DFT-r2SCAN run on LiAuH2S2 (space group Pm) finished: mean electron mass = 0.29 m_e
mBJ run on orthorhombic AgAu3Bi4O8 (space group Imm2, No. 44) finished: mean electron mass = 0.46 m_e